DFT results

Task: estimate the DFT-r2SCAN result for RhPt₇ (space group Fm3̄m).
Answer: ΔE_f 0.01 eV atom⁻¹

Task: estimate the DFT-HSE06 result for Li2SOH2 (space group Pm).
Answer: mean atomic volume 11.8 Å^3/atom

Q: What does DFT-HSE06 give for TaW6Mo (space group P4/mmm)?
A: The theoretical bandgap is 0.00 eV.

Task: estimate the DFT-PBEsol result for Y₆NiGe₂ (space group P6̄2m) (-2% biaxial strain in the (10-10) plane).
Answer: theoretical bandgap 0.00 eV